DFT results

| Compound | Space group | System | Method | Remark | Result |
|---|---|---|---|---|---|
| Rb2PdBr4Cl2 | I4/mmm | neutral vacancy on the chlorine sublattice, 36 atoms/cell | r2SCAN | - | average displacement of first-nearest-neighbor atoms away from the defect site 0.027 Å; maximum change in position of a host atom 0.170 Å |
| LaRhAgGa2 | Cmme | gold-on-silver substitution, substituted fraction x = 1/6 | OFR2 | doubtful: it includes the strain energy of another functional's geometry | energy of substitution -0.9 eV |
| Ge3S2I2 | C2/m | freestanding sheet, 2 monolayers | GAM | - | EA 3.7 eV |
| (101) VRh surface | P4/mmm | slab thickness = 8.7 Å | HSE06 | doubtful: it includes the strain energy of another functional's geometry | γ_surf 2.6 J/m2 |
| HfGeO4 | I41/a | Ir substituting for Hf, 1 in 10 | vdW-DF | - | calculated max. energy gap near EF 2.220 eV; calculated HOMO-LUMO gap 0.212 eV |
| SrPdGe3 | I4mm | neutral xenon in an interstitial position, 25-atom cell, chemical potentials of the pure elements | LDA | doubtful: it includes the strain energy of another functional's geometry | E_form 6.1 eV |
| (110) La4AgAl surface | P4/mmm | slab thickness = 10.9 Å | r2SCAN | - | average nearest-neighbour interatomic distance 3.203 Å; film thickness t from the outermost nuclear positions 8.500 Å; smallest interatomic separation 3.153 Å |
| (11-20) CaCu2Al surface | R3m | slab thickness = 10.4 Å | HSE06 | - | WF 3.7 eV |
| (110) YPtPdIn surface | F-43m | slab thickness = 7.1 Å | r2SCAN | - | density of states within about 0.2 eV of the Fermi energy 0.564 states/eV per atom |
| Si8CGe7 | Pm | gallium-on-silicon substitution (site 4 of 8), with 12.5% gallium | TM | - | density of states within about 0.4 eV of the Fermi energy 0.156 states/eV per atom |
| CdZn2SSe2 | I-4m2 | (100) surface, 4.0 Å film | LDA | doubtful: it includes the strain energy of another functional's geometry | γ_surf 0.5 J/m2 |
| Ti3Mo2Pt | Cmmm | - | MS-PBEl | - | calculated E_gap 0.0 eV |
| Ti2Mo2C3 | R-3m | - | HSE12s | - | density of states within about 0.4 eV of the Fermi energy 0.249 states/eV per atom |
| TiMnTe4 | P-3m1 | antimony-on-tellurium substitution (next to 3 Ti), substituted fraction x = 1/16 | r2SCAN+rVV10 | - | density of states within about 0.4 eV of the Fermi energy 0.447 states/eV per atom; spin polarization ratio near the Fermi energy 37.81 %; total spin moment per cell 12.06 μ_B; highest spin moment of any atom 3.654 μ_B |
| Mg5Pt6In | Immm | (001) surface, 18.8 Å film | r2SCAN | - | density of states within about 0.2 eV of the Fermi energy 0.304 states/eV per atom |
| TlMnAlF6 | P312 | chlorine-on-fluorine substitution, substituted fraction x = 1/18 | PBEsol+DMFT | - | largest screened d-shell local moment in the paramagnetic phase 4.921 μ_B; highest instantaneous on-site magnetic moment of the d electrons 4.929 μ_B |
| (110) Y4ZnAl3 surface | P4/mmm | slab thickness = 10.0 Å | HSEsol | - | calculated E_gap 0.0 eV |
| Cd5HgSe4Te2 | Cm | neutral cadmium-on-tellurium antisite (next to 4 Cd), 36-atom cell, chemical potentials of the pure elements | r2SCAN+rVV10 | doubtful: it includes the strain energy of another functional's geometry | E_form 3.0 eV |
| MgHg2ZnTe4 | P3m1 | gold-on-zinc substitution, substituted fraction x = 1/4 | HSE06 | doubtful: it includes the strain energy of another functional's geometry | energy of substitution 1.6 eV |
| W2Mo2STe7 | P1 | bismuth-on-tellurium substitution (site 6 of 7), substituted fraction x = 1/14 | rVV10 | doubtful: it relaxed to a cell whose proportions differ from the given one's by over 8% | total spin moment per cell 0.521 μ_B; highest spin moment of any atom 0.093 μ_B |
| Ga2Al3As2Sb3 | R3m | tin-on-aluminum substitution (next to 3 As and 1 Sb), substituted fraction x = 1/12 | LDA | doubtful: it includes the strain energy of another functional's geometry | energy of substitution 1.0 eV |
| Zn3S2Te | P3m1 | selenium-on-tellurium substitution, substituted fraction x = 1/4 | Hartree-Fock | - | calculated max. energy gap near EF 7.687 eV; calculated HOMO-LUMO gap 7.687 eV |
| RhSbSe4 | C2/m | freestanding sheet, 2 monolayers | r2SCAN+D3(BJ) | - | EA 4.9 eV |
| (010) Bi2InSbTe6 surface | Imm2 | slab thickness = 12.7 Å | PBEsol | doubtful: the cells may differ in a second way, such as a distortion that only some of them made, so their differences needn't come from the stated change | film thickness t from the outermost nuclear positions 11.06 Å |